DFT results

Si(110) with adsorbed H covering the rest of the surface, band of the rock of SiH2 bonded to Ge and Si (mixed with the rock of SiH3 bonded to Si; one mode per cell) at the reacting site after the step Si2H6(g) → Si2H5* + H* (at two bonded surface atoms (bare Ge and bare Ge)), 1.3 nm² supercell / rev-vdW-DF2 (remark: the product may have lower forms; less sure, as it couples to atoms that were held) / harmonic frequency 315 1/cm
bare Cu(111) surface, band of the Cu-S stretch of S bonded to C and two Cu (mixed with the skeletal bend at S bonded to C and two Cu; skeletal bend at CH2 bonded to C and S; one mode per cell) at the reacting site after the step EtSH → SEt* + H* (EtSH dissociates at a bond to H), 0.9 nm² supercell / GGA-PBEsol (remark: not checked against measurements; the product may have lower forms) / IR band intensity per simulation cell (electric field along the surface normal) 1.2 km/mol
RuO3 adsorbed on Ru(0001) precovered with 7.9 CO per nm², 1.02 nm² cell / r2SCAN+rVV10//rev-vdW-DF2 (remark: the same calculation in rev-vdW-DF2 missed its lab check on clean surfaces) / binding energy to the surface (negative if bound) -4.52 eV / adsorption energy penalty vs. the clean surface (positive = weaker binding) 1.08 eV
pristine monoclinic ZrO₂(1̄11), Cl atom (in Cl3Si; bonded to Si, and to Zr of the surface; one of 2 alike) of reacted SiCl4 (split into Cl3Si (on O and Zr) and Cl (on Zr)), adsorption density 0.75 nm⁻² / HSE06 ΔSCF on r2SCAN+rVV10 geometries (remark: its lab check passed, but had no case like this; other products may be lower) / Cl 2p3/2 binding energy (referenced to the vacuum level of the adsorbate-free surface, calibrated to one measured line) 205.63 eV
reduced-density amorphous InGaZnO₄ (ρ = 5.53 g cm⁻³), O atom (bonded to 2 In and 2 Zn; 3.35 Å from the defect) at an O vacancy holding one H (charge +1; as H on metal; the missing O was bonded to 3 In and 1 Ga; nearest metals Ga at 1.9 Å, In at 2.2 Å, In at 2.4 Å, In at 2.6 Å and Zn at 3.3 Å) / LAK on r2SCAN geometries (remark: such values missed their lab check; a learned potential made the glass; includes a lasting rearrangement of the glass) / ¹⁷O quadrupole coupling constant (C_Q) -2.50 MHz
gas-phase formation of InF₂I and HF from InF₃ and HI by protonolysis / PW6B95-D3(BJ)//ωB97X-D3(BJ) / molar reaction enthalpy ΔrH at T = 298 K -98.7 kJ mol⁻¹
amorphous In-Ga-Zn oxide (In:Ga:Zn = 3:1:1), O atom (bonded to 3 In; to 4 In without the defect; 3.44 Å from the defect) at interstitial H (charge +1; as a hydroxyl; nearest metals Ga at 2.5 Å, Zn at 2.6 Å, In at 2.7 Å, In at 2.9 Å and In at 3.1 Å) / LAK on r2SCAN geometries (remark: such values missed their lab check; a learned potential made the glass) / ¹⁷O quadrupole coupling constant (C_Q) 3.07 MHz
dehydrated amorphous SiO₂ with 1.4 free OH groups per nm² and strained, exposed Si atoms, reaction SiCl4 → SiCl3* + Cl*, 1.45 nm² surface unit cell / r2SCAN+rVV10 (remark: not checked against measurements; one patch of a glass that a learned potential made; the slab has a lower form) / reaction energy to the adsorbed products, relative to the separated reactants -3.35 eV